Calculated properties

CuGa₂PS₂ in I4̄m2, #119, +4.5% uniaxial deformation along [001] / HSE / computed energy band gap: 1.64 eV
LuAgPb in P63mc / HSE / computed energy band gap: 0.00 eV
La₂NiS₄ in Fmmm, #69 / r²SCAN / computed energy band gap: 0.49 eV
Hf2SnS4Te2 in P3m1, -2.4% biaxial strain in the (0001) plane / r2SCAN-L / computed energy band gap: 0.00 eV